DFT results

| Formula | Symmetry | Method | Total magnetic moment per atom [μB per atom] |
|---|---|---|---|
| Co1 Na5 O2 Se1 | P4/mmm | AM05+U+SOC | 0.22 |
| B2 Si2 U3 | I4/mmm | HLE17 | 1.14 |